Task: estimate the CHGNet 0.3.0 (machine-learned potential) result for trigonal Ba3MnO6Sb2(10-10) (P-3m1) (10.0 Å film).
Answer: E_surf 0.39 J m-2

Q: What does PBEsol+DMFT give for the Mg_Zn defect in tetragonal Ba2CoNZn (P4/mmm) (1 in 6)?
A: The highest long-lived on-site d-electron moment in the paramagnetic (PM) phase is 1.021 μB and the largest equal-time local magnetic moment of any d shell is 1.800 μB.

Q: What does PET-OMat-S (machine-learned potential) give for Bi substituting for Sn in MoRh6Sn (P4/mmm) (1 in 4)?
A: The ΔE_sub is 1.26 eV.

Task: estimate the r2SCANh result for cubic Ba3GeO5 (P-43m).
Answer: calculated max. energy gap near E_F 3.648 eV and calculated HOMO-LUMO gap 3.648 eV

Q: What does r2SCAN+D3(BJ) give for a sheet of BiSb5SeTe8 (Cm) (1 layer) (remark: doubtful)?
A: The EA is 4.21 eV.

Q: What does HSE06 give for In substituting for Cr in C15 NbCr2 (Fd-3m) (1 in 16)?
A: The D(E) averaged from about 0.4 eV below to about 0.4 eV above E_F is 0.551 states/eV per atom.

Task: estimate the HSE06 result for monoclinic CoCu2O5Si (C2/m) (remark: doubtful).
Answer: largest on-site spin moment 2.730 μB

Q: What does SOGGA give for La3GaO (C2/m)?
A: The D(E) averaged from about 0.2 eV below to about 0.2 eV above E_F is 0.918 states/eV per atom.

Q: What does PET-OMat-S+D3(BJ) (machine-learned potential) give for hexagonal CsI3Ni(10-10) (P63/mmc) (13.7 Å film) (remark: not the ground state)?
A: The E_surf is 0.18 J m-2.

Q: What does LDA give for the (100) surface of TiGeO4 (I-4m2) (3.7 Å film)?
A: The EA is 5.07 eV.

Q: What does optB86b-vdW give for a neutral Sn vacancy in Zr5BSn3 (P63/mcm) (36-atom cell)?
A: The D(E) averaged from about 0.4 eV below to about 0.4 eV above E_F is 0.688 states/eV per atom.

Q: What does r2SCAN give for tetragonal ScSiSm (I4/mmm)?
A: The net magnetization is 2.03 μB/atom.

Q: What does vdW-DF2 give for trigonal HfS2Se8Sn4 (P3m1) (remark: doubtful: it includes the strain energy of another functional's geometry)?
A: The ΔE_f is -0.41 eV atom⁻¹.

Task: estimate the HSE06 result for tetragonal Al5Co4Pd(101) (P4/mmm) (5.5 Å film).
Answer: net magnetization 0.48 μB/atom

Task: estimate the HSE06 result for rhombohedral ordered LaP0.5As0.5(11-20) (R-3m) (4.3 Å film).
Answer: calculated band-gap energy 1.58 eV

Q: What does PBEsol give for monoclinic In4La3Mg2(010) (C2/m) (7.4 Å film)?
A: The D(E) averaged from about 0.2 eV below to about 0.2 eV above E_F is 0.982 states/eV per atom.